Compound; System; Theory; Remark; Common logarithm of the elementary-step rate constant in s⁻¹ at 25 °C, referenced to the adsorbed state; Common logarithm of the elementary-step rate constant in s⁻¹ at 250 °C, referenced to the adsorbed state; Common logarithm of the elementary-step rate constant in s⁻¹ at 600 °C, referenced to the adsorbed state
amorphous SiO2 with 4.1 OH per nm²; etch step (*O)3SiF + HF(g) + HF(g) → (*O)2SiF2 + *OH + HF(g) (HF breaking the Si-O back bond, with a second HF as the proton's relay), at a site where one Si atom starts bonded to F at 1.59, O at 1.60, O at 1.62, O at 1.63 Å, 1.45 nm² cell; transition-state theory on r²SCAN+rVV10; "this method missed its lab check on barriers; a higher saddle may lie on the way; one patch of a glass that a learned potential made; one site of one small amorphous model; the reference surface relaxed to a lower form; the surface is metastable, as it has a lower form"; -4.3; 2.6; 6.2